With r²SCAN+rVV10, we obtain for As2Ba (Pc) a conduction-band effective mass of 0.74 m_0.
Calculations on Lu6O12W (R-3) with r2SCAN yield a conduction-band effective mass of 6.20 m_0.
Calculations on Na5HF4 (R-3m) with r2SCAN yield a conduction-band effective mass of 0.57 m_0.
With r2SCAN, we obtain for CeO12Rb2Te3 (R-3m) a conduction-band effective mass of 1.60 m_0.